First-principles data

r²SCAN predicts that an As atom occupying a Te lattice site (site 2 of 3) in Cd4HgSe2Te3 in Cm (1 out of 9) has a substitution energy of 1.06 eV.
r²SCAN+SOC gives a Hf atom occupying a Ca lattice site (next to 3 Ir and 10 Sn) in Ca2RuIrSn4 in Amm2 (1 out of 8) a substitution energy of 1.17 eV.
r²SCAN+rVV10 predicts that a Sb atom occupying a Fe lattice site in rhombohedral BiFeO3 (1 out of 8) has a substitution energy of 2.00 eV.
MS1 gives a Ni atom occupying a Co lattice site in Mo3Co in Pm-3n (1 out of 8) (remark: doubtful: it includes the strain energy of another functional's geometry) a substitution energy of -0.17 eV.
rev-vdW-DF2 predicts that an Ir atom occupying a W lattice site in WAl12 in Im-3 (1 out of 4) (remark: doubtful: it includes the strain energy of another functional's geometry) has a substitution energy of -1.54 eV.
HSE06+D3(BJ) predicts that a Cl atom occupying a S lattice site (site 2 of 2) in Hf5S4Se6 in P-1 (1 out of 8) (remark: doubtful: it includes the strain energy of another functional's geometry) has a substitution energy of 0.26 eV.
GGA-PBEsol predicts that a Sb atom occupying a Pd lattice site in MoSi2-type Ti2Pd (1 out of 9) has a substitution energy of 0.64 eV.
r²SCAN gives a Ga atom occupying a Si lattice site in Ge5Si in P31m (1 out of 6) (remark: doubtful) a substitution energy of -0.07 eV.
GGA-PBEsol gives a Se atom occupying a Nb lattice site in ilmenite LiNbO3 (1 out of 8) a substitution energy of 8.02 eV.
HSE predicts that a Cu atom occupying a Zn lattice site (site 2 of 2) in BeZn4S5 in I-4m2 (1 out of 20) (remark: doubtful: it includes the strain energy of another functional's geometry) has a substitution energy of 1.97 eV.
r²SCAN+rVV10 predicts that Zn substituting for Se in β-InSe in P63/mmc (1 in 16) (remark: doubtful) has a substitution energy of 3.17 eV.
GGA-PBEsol predicts that an As atom occupying a Ge lattice site in ZrNiGe in P4/nmm (1 out of 8) has a substitution energy of -0.52 eV.